Simulation summary

pristine p(2×2)-reconstructed Ge(100) with buckled dimers, surface Ge atom (bonded to 2 Ge, and to O of the adsorbate; 0.2 Å above the adsorbate-free surface's top heavy atom) beside adsorbed atomic O, coverage 0.78 × 10¹⁴ cm⁻² by PBEsol ΔSCF on r2SCAN+rVV10 geometries (remark: a 3p hole stands in for the 3d one; a bond of the surface opens) → core-level Ge 3d5/2 binding energy (from the vacuum level of the adsorbate-free surface, calibrated to one measured line) 33.92 eV, core-level Ge 3d5/2 binding-energy shift (relative to the substrate's own line) 0.09 eV
amorphous In-Ga-Zn-O (In:Ga:Zn = 10:1:1), O atom (bonded to 2 In and 1 Ga; 2.75 Å from the defect) at interstitial H (charge +1; as a hydroxyl; nearest metals Zn at 2.5 Å, In at 2.7 Å, In at 2.8 Å, In at 2.8 Å and In at 3.4 Å) by r2SCAN (remark: such values missed their lab check; a learned potential made the glass) → quadrupole coupling C_Q of ¹⁷O 4.84 MHz, field-gradient asymmetry η 0.47
hafnium zirconium oxide HfZrO4 in Pc, monoclinic, defect pair of an oxygen vacancy and an interstitial hydrogen atom, O site, 1 Hf + 2 Zr neighbours at a mean 2.11 Å, net moment 0 μB at charge +1 and 1 μB at charge 0 by HISS (remark: one charge is never the lowest (negative U)) → mass-weighted displacement ΔQ between the charge states (+1/0) 2.12 amu^½ Å, largest displacement of an atom between the charge states (+1/0) 0.17 Å
MgO in Fm-3m, Li on Mg's site, charge +1, spin 1, about Cs symmetry, nucleus: Li with 6 O at 1.96 to 2.31 Å, part of the defect, 2.31 Å from the atom with the most spin by HSE06 (remark: HSE06, which gave the structure, may spread the hole too far) → principal ⁷Li hyperfine value (smallest in size) -5.26 MHz, principal ⁷Li hyperfine value (middle in size) -6.43 MHz, principal ⁷Li hyperfine value (largest in size) -7.53 MHz
α-cristobalite SiO2(101) with a single-silanol density of 4.9 nm⁻², reaction O-B(OiPr)2* + H2O → O-B(OH)(OiPr)* + iPrOH (co-reactant's ligand exchange; following O-H* + B(OiPr)3 → O-B(OiPr)2* + iPrOH; the grafted B is bonded to one O of the surface), lateral cell size 1.63 nm² by transition-state theory on r2SCAN+rVV10 (remark: this method missed its lab check on barriers; the products lie above the transition state) → log10 of the rate constant of crossing the barrier in s⁻¹ (from the adsorbed state, 300 °C) 6.4, log10 of the rate constant of crossing the barrier in s⁻¹ (from the adsorbed state, 400 °C) 7.1
interstitial Cl in amorphous InGaZnO4 (cooling rate of 3 × 10¹² K/s), at a site where it is a chloride anion at net charge -1, Cl bound to neighboring Ga at 2.41 Å and Zn at 2.42 Å, electron chemical potential at the CBM, μ_Cl = ½μ(Cl2) by DD-PBE0 (remark: a learned potential made the glass; not checked against measurements; one site in one model; includes a lasting rearrangement of the glass) → formation energy (charge -1) -1.37 eV
Si(110) covered with hydrogen except at the reacting site, band of the Si-H stretch of SiH bonded to Ge and two Si (one mode per cell) at the reacting site after the step GeH4(g) → GeH3* + H* (at two bonded surface atoms (bare Ge and bare Ge)), A_cell = 1.3 nm² by r2SCAN+rVV10 (remark: the product may have lower forms) → mean length of the stretching bonds 1.494 Å, Cartesian force constant between the bond's two atoms (along the bond) 15.9 eV/Å²
adsorbed hydrogen atom on an iridium (211) surface already bearing 2.2 acetylacetonate groups per square nanometer, 1.82 nm² cell, acac: acetylacetonate by RPBE//rev-vdW-DF2 (remark: the same calculation in rev-vdW-DF2 missed its lab check on clean surfaces; the clean surface's cell may differ in width) → change in adsorption energy from the clean surface (positive if weaker) 0.35 eV
NH-terminated TiN(111) (1 ML of NH on the sites of the next N layer), surface N atom (bonded to 2 H and 3 Ti; donating an H bond to Cl; 0.2 Å above the adsorbate-free surface's top heavy atom) beside reacted HCl (split into Cl (with no bond to the surface) and H (on N)), coverage 1.08 × 10¹⁴ cm⁻² by r2SCAN+rVV10 (remark: an idealized termination; other products may be lower) → shortest bond length N-H 1.03 Å, longest bond length N-H 1.06 Å, shortest bond length N-Ti 2.13 Å, longest bond length N-Ti 2.29 Å, hydrogen-bond length from H to its acceptor (donated to Cl) 2.04 Å
bare beta-Mo2N(001), etch step *NH2 + *NH → *N + NH3(g) (NH3 forming from NH2 and a neighbouring NH; once the site has reacted with 3 HCl), A = 1.44 nm² per surface cell by r2SCAN+rVV10 (remark: r2SCAN+rVV10's magnetism here may be an artefact; the initial surface may have a lower form; the surface is metastable, as it has a lower form) → zero-point correction to the activation barrier -0.15 eV, zero-point correction to the reaction energy (to the separated products) -0.08 eV
polar orthorhombic (Pca21) HfO2 with Sn on 6.25% of the cation sites, (001) film with εxx = εyy = +2% in the film plane, one Hf30Sn2O64 SQS supercell, homogeneous reversal, former spacer layers carrying the polarization afterwards and former polar layers acting as spacers by r2SCAN+rVV10 → volume per cation site (at the transition state) 34.31 Å³, calculated band gap (at the transition state) 4.6 eV
Mo in Im-3m, cubic, ordered alloy formed by replacing 1 out of every 16 Mo atoms with Si, uncharged Mo15Si ordered cell, symmetry Pm-3m, pulled along [100] under uniaxial stress by r2SCAN → true tensile stress (at 1% tensile strain) 3.45 GPa, true tensile stress (at 2.5% tensile strain) 8.24 GPa, true tensile stress (at 5% tensile strain) 15.3 GPa, true tensile stress (at 7.5% tensile strain) 20.7 GPa, true tensile stress (at 10% tensile strain) 24.6 GPa, true tensile stress (at 12.5% tensile strain) 26.3 GPa
cyclo[C(CH3)CH2CH2CH2CH]* on D0₂₃-ZrAl3(110), Al termination by detailed balance with unit sticking on r2SCAN+rVV10//rev-vdW-DF2 (remark: the same calculation in rev-vdW-DF2 missed its lab check on binding energies) → log10 of the desorption rate constant in s⁻¹ (200 °C) 9.2, log10 of the desorption rate constant in s⁻¹ (300 °C) 10.7, log10 of the desorption rate constant in s⁻¹ (400 °C) 11.8
amorphous In-Ga-Zn-O (In:Ga:Zn = 3:2:1), Ga atom (bonded to 4 O; 2.45 Å from the defect) at an O vacancy (charge 0; the missing O was bonded to 1 In, 1 Ga and 1 Zn; nearest metals In at 1.8 Å, Ga at 2.5 Å, Zn at 2.6 Å, Zn at 2.7 Å and In at 3.3 Å) by r2SCAN (remark: not checked against measurements; a learned potential made the glass; it may ionize in a larger cell; with the core hole its sign may differ) → initial-state Ga 1s binding-energy shift (relative to its element's mean in the defect-free film) 0.32 eV, initial-state Ga 1s binding-energy shift (relative to the same atom without the defect) 0.41 eV
intermetallic Ni2Al3 in P-3m1, trigonal, nickel-site iridium, Δμi ≤ 0 and vacancy E_f ≥ 0 as the only bounds on the rich limits, no limits from other compounds by r2SCAN (remark: not checked against measurements) → solution energy (Ni-rich, Ir from bulk Ir) -0.55 eV, solution energy (Al-rich, Ir from bulk Ir) -2.15 eV
amorphous ternary oxide containing indium and zinc in a mole ratio of 1 to 2, Zn atom (bonded to 3 O and 1 H; to 4 O without the defect; 1.65 Å from the defect) at an O vacancy holding one H (charge +1; as H on metal; the missing O was bonded to 3 Zn; nearest metals Zn at 1.7 Å, Zn at 1.8 Å, Zn at 2.7 Å, Zn at 2.9 Å and Zn at 3.2 Å) by r2SCAN (remark: not checked against measurements; a learned potential made the glass; without the cell's charged background, about 0.2 eV higher per unit of positive charge; with the core hole its sign may differ) → initial-state Zn 1s binding-energy shift (relative to its element's mean in the defect-free film) 0.65 eV, initial-state Zn 1s binding-energy shift (relative to the same atom without the defect) 0.73 eV
gas-phase dissociative ionization e⁻ + Ge(hmds)2 → Ge(hmds) + hmds⁺ (rearranged) + 2 e⁻, hmds: bis(trimethylsilyl)amido by B2GP-PLYP-D3(BJ)//ωB97X-D3(BJ) (remark: not checked against measurements) → thermochemical threshold energy at 0 K 9.25 eV
intermetallic RuAl in Pm-3m, cubic, beryllium diffusion by exchange with a vacancy, Ru-site substitutional–vacancy pair, vacancy also on the Ru site by optB86b-vdW on r2SCAN geometries (remark: the same calculation in r2SCAN missed its lab check; an upper bound) → activation energy of diffusion at a fixed vacancy concentration 2.03 eV
β-phase Si3N4 (0001) surface functionalized with fluorine at 6.0 atoms/nm² and NH at 6.0 groups/nm², etch step (*N)2SiF2 + HF(g) + HF(g) → (*N)SiF3 + *NH + HF(g) (HF breaking the Si-N back bond, with a second HF as the proton's relay; once the site has reacted with 1 HF; the site also has a dative bond to *NH2), 1.50 nm² slab model by HSE06-D3(BJ)//r2SCAN+rVV10 (remark: one edge is a state of the slab's back; other bonds change too) → calculated gap of the thin slab with its surface states (after the step, with any gaseous product gone) 5.02 eV, highest occupied level of the slab (after the step, with any gaseous product gone, relative to vacuum) -7.11 eV, lowest unoccupied level of the slab (after the step, with any gaseous product gone, relative to vacuum) -2.09 eV
amorphous ternary oxide containing indium and zinc in a mole ratio of 2 to 1, In atom (bonded to 5 O; 3.12 Å from the defect) at interstitial H (charge +1; as a hydroxyl; nearest metals Zn at 2.4 Å, Zn at 2.5 Å, Zn at 2.5 Å, In at 2.8 Å and Zn at 2.9 Å) by r2SCAN (remark: such values missed their lab check, which had only other elements; a learned potential made the glass) → quadrupole coupling C_Q of ¹¹⁵In 192 MHz, field-gradient asymmetry η 0.63
amorphous ternary oxide containing indium and gallium in a mole ratio of 1 to 5, O atom (bonded to 3 Ga; 3.26 Å from the defect) at an O vacancy (charge +2; the missing O was bonded to 3 Ga; nearest metals Ga at 1.8 Å, Ga at 2.0 Å, Ga at 2.3 Å, Ga at 2.5 Å and Ga at 3.2 Å) by r2SCAN (remark: such values missed their lab check; a learned potential made the glass; includes a lasting rearrangement of the glass) → quadrupole coupling C_Q of ¹⁷O 6.44 MHz, field-gradient asymmetry η 0.29
vapor-phase ligand metathesis of WHF5 with AlH3 giving WH2F4 and AlH2F by r2SCAN-D4//ωB97X-D3(BJ) (remark: not checked against measurements; one step's saddle wasn't found in DFT) → transition-state enthalpy at 298 K (relative to the separated reactants, singlet path, step 2 of 2) -146.9 kJ/mol
Na2Si2O5 in non-crystalline form, reaction Na-O + NH3 → Na-NH2 + H-O of one molecule with one Na-O bond, lowest-lying among such bonds considered by rev-vdW-DF2 on r2SCAN+rVV10 geometries (remark: barely checked against measurements; a learned potential made the glass; probably about 0.2 eV too low, to judge by coupled cluster on molecules; the search is unsure in glasses with a metal; includes a lasting rearrangement of the glass) → transition-state energy (relative to the free gas and the empty glass) 0.57 eV
a single Ti adatom on Hf(0001) by RPBE (remark: the same calculation in r2SCAN+rVV10 missed its lab check on barriers; the slab's magnetism may be an artefact) → hopping diffusion barrier in the easiest direction 0.066 eV